| Compound | Symmetry | Theory | Calculated band gap [eV] |
|---|---|---|---|
| Na₂Lu₄Si₈PN₁₇ | Cm, no. 8 | DD-r²SCANH with spin-orbit coupling | 4.52 |